DFT results

transition-state theory on rev-vdW-DF2//r2SCAN+rVV10 predicts that the reaction SiH4(g) → SiH3* + H* (dissociative adsorption) at the two atoms of one dimer (bare Ge and bare Ge) on bare Si(001)-2×1 surface (periodic surface cell, 2.36 nm²) (remark: r2SCAN+rVV10 missed its lab check on barriers) has a log10 of the rate constant of crossing the barrier in s⁻¹ (from the adsorbed state, 800 °C) of 9.4.
transition-state theory on r2SCAN+rVV10 predicts that the etch step (*O)2(*S)SiF + HF(g) + H2O(g) → (*O)2SiF2 + *SH + H2O(g) (HF breaking the Si-S back bond, with H2O as the proton's relay; S in place of one of the site's O neighbours) on hydroxylated (101) face of α-cristobalite (SiO2) bearing 4.9 Q³ silanols per nm² (supercell cross-section 1.63 nm²) (remark: this method missed its lab check on barriers; the products lie above the transition state) has a log10 of the rate constant of crossing the barrier in s⁻¹ (from the adsorbed state, 25 °C) of -1.6, a log10 of the rate constant of crossing the barrier in s⁻¹ (from the adsorbed state, 250 °C) of 4.2 and a log10 of the rate constant of crossing the barrier in s⁻¹ (from the adsorbed state, 600 °C) of 7.3.